DFT results

* calcium hexafluorosilicate (R-3): r²SCAN0 computed VBM–CBM gap 11.52 eV
* zircon-type terbium chromate(V): constrained RPA (on r²SCAN's bands without spin) constrained-RPA Hund's rule coupling in the frontier d manifold 0.39 eV, ion-to-ion electron-transfer cost over the orbitals' spread due to hopping 4.02, cRPA U/W ratio of the frontier d bands 3.57, on-site Coulomb repulsion U in the frontier d bands from constrained RPA 3.8 eV
* CaCl2La2P2 (R-3m): GGA-PBE volumetric mass density 3.47 g cm⁻³, E_compound − E_competing phases 108 meV atom⁻¹, cohesion energy 4.74 eV per atom
* CoMnO6Rh2 (R3): r²SCAN+U computed VBM–CBM gap 0.24 eV
* Be2Cu3Li (C222_1), NSP calculation: r²SCAN bulk modulus 108 GPa
* F11K2Ti3 (Pmm2): r²SCAN+U largest local moment 0.71 μ_B, μ0M 0.00 T, energetic preference for ferromagnetism over the lowest-lying alternative ordering -14.6 meV per magnetic atom
* B2InLaO6 (R-3c): r²SCAN computed Eg (direct) 5.11 eV
* GeO6Ti2 (C2): HSE mean atomic volume 11.0 Å^3/atom
* Ba2NiO6Ru (Fm-3m): r²SCAN formation energy per atom -1.99 eV per atom
* Ba6Fe3Ge5Te5 (R-3m): r²SCAN (remark: the magnetic order is undecided) magnetization M 0.39 Bohr magnetons per atom
* Ir3Mg (P6_3/mmc): GGA-PBE mean atomic volume 14.8 Å^3/atom
* CuGe2NiSr (I-4m2): r²SCAN bulk modulus 81 GPa
* AgGe4P3 (Amm2): r²SCAN mean atomic volume 21.5 Å^3/atom
* Rh2PbBi3 (Pm): r²SCAN mean atomic volume 24.7 Å^3/atom
* L21 Cu2InTm: r²SCAN (remark: 4f moments left out) magnetization M 0.00 Bohr magnetons per atom
* C5H10N2S2 (C2/c): r²SCAN+D4 computed Eg (direct) 3.68 eV